- Mg15Ga [P-6m2, no. 187]: DFT-r2SCAN C_abs/V of a small sphere in water (400–700 nm) 4.5 μm²/μm³, C_abs/V of a small sphere in water (700–1350 nm) 1.1 μm²/μm³
- MgCrRh4Ga2 [P4/mmm, no. 123]: DFT-r2SCAN formation energy per atom -0.63 eV atom⁻¹